DFT results

* Co7Pd4Ni3 (space group P3m1), Pt-for-Pd substitution (PtPd) (site 4 of 4), dopant: Pt, 8.33%: DFT (PBEsol) unit-cell parameter a 2.575 Å, c-axis lattice parameter 28.79 Å, mean dopant–neighbour distance over the 12 closest atoms 2.648 Å, ΔV/V (per-atom volumes) 0.117 %
* wolframite-type magnesium molybdate (space group P2/c), Zn-for-Mo substitution (ZnMo), 1/4 substitution: DFT (r2SCAN) unit-cell parameter a 4.662 Å, unit-cell edge length b 5.769 Å, c-axis lattice parameter 4.983 Å, mean dopant–neighbour distance over the 4 closest atoms 1.961 Å, ΔV/V (per-atom volumes) 2.330 %
* NiGa2Al (space group Cmcm): DFT (PBEsol) unit-cell parameter a 3.529 Å, unit-cell edge length b 8.613 Å, c-axis lattice parameter 7.548 Å, calculated density 6.517 g cm⁻³, mean nearest-neighbor separation 2.456 Å, smallest interatomic separation 2.450 Å
* CuC2N3 (space group Cmcm), Ir substituting for Cu, 1 in 6: r2SCAN+D3(BJ) unit-cell parameter a 3.349 Å, unit-cell edge length b 5.721 Å, c-axis lattice parameter 15.98 Å, mean dopant–neighbour distance over the 2 closest atoms 1.909 Å, ΔV/V (per-atom volumes) -0.858 %
* CrMn2C (space group Cmcm): DFT (PBEsol) unit-cell parameter a 2.658 Å, unit-cell edge length b 8.197 Å, c-axis lattice parameter 6.593 Å, calculated density 8.042 g cm⁻³, mean nearest-neighbor separation 1.988 Å, smallest interatomic separation 1.976 Å
* CdHgZnTe3 (space group P3m1): DFT (r2SCAN) unit-cell parameter a 4.531 Å, c-axis lattice parameter 11.16 Å, calculated density 6.372 g cm⁻³, mean nearest-neighbor separation 2.747 Å, smallest interatomic separation 2.649 Å
* AgHg2AlS4 (space group I-42m), Zn substituting for Ag, 1 in 5: DFT (r2SCAN) unit-cell parameter a 5.782 Å, c-axis lattice parameter 11.27 Å, mean dopant–neighbour distance over the 4 closest atoms 2.387 Å, ΔV/V (per-atom volumes) 0.043 %
* I (iodine) (space group Cmcm): r2SCAN+D3(BJ) unit-cell parameter a 7.234 Å, unit-cell edge length b 5.077 Å, c-axis lattice parameter 9.311 Å
* CaLaNi4In2 (space group Pmm2): DFT (r2SCAN) unit-cell parameter a 4.057 Å, unit-cell edge length b 5.188 Å, c-axis lattice parameter 7.091 Å
* HfGe2 (hafnium digermanide) (space group C2/c), As-for-Ge substitution (AsGe) (6-fold site), 1/20 substitution: DFT (r2SCAN) unit-cell parameter a 3.794 Å, unit-cell edge length b 15.06 Å, c-axis lattice parameter 3.750 Å, mean dopant–neighbour distance over the 6 closest atoms 2.724 Å, ΔV/V (per-atom volumes) 0.344 %
* RhPCl2, Si-for-P substitution (SiP) in a sheet, 1/9 substitution: DFT (r2SCAN) unit-cell parameter a 3.476 Å, thickness between the outermost atoms 4.915 Å, mean dopant–neighbour distance over the 4 closest atoms 2.258 Å, change in the in-plane area per atom -0.417 %
* Ba6Os2N6O (space group R-3): DFT (r2SCAN) unit-cell parameter a 8.086 Å, c-axis lattice parameter 17.31 Å
* Cs2AgCuBr6 (space group I4/mmm), Ba-for-Cs substitution (BaCs), dopant: Ba, 25%: DFT (r2SCAN) unit-cell parameter a 7.499 Å, c-axis lattice parameter 10.85 Å, mean dopant–neighbour distance over the 12 closest atoms 3.682 Å, ΔV/V (per-atom volumes) -5.028 %
* Co2Pt3Ni (space group P4/mmm), Au-for-Ni substitution (AuNi), dopant: Au, 12.5%: DFT (PBEsol) unit-cell parameter a 2.677 Å, c-axis lattice parameter 21.89 Å, mean dopant–neighbour distance over the 12 closest atoms 2.703 Å, ΔV/V (per-atom volumes) 1.238 %
* monoclinic barium carbonate, B-for-C substitution (BC), 1/8 substitution: hybrid DFT (HSE06) unit-cell parameter a 4.598 Å, unit-cell edge length b 5.267 Å, c-axis lattice parameter 7.032 Å, mean dopant–neighbour distance over the 3 closest atoms 1.356 Å, ΔV/V (per-atom volumes) 0.531 %
* Ru2Al3 (space group I4/mmm), Au-for-Al substitution (AuAl) (next to 6 Al and 8 Ru), 1/15 substitution: DFT (r2SCAN) unit-cell parameter a 3.094 Å, c-axis lattice parameter 14.32 Å, mean dopant–neighbour distance over the 14 closest atoms 2.823 Å, ΔV/V (per-atom volumes) 1.397 %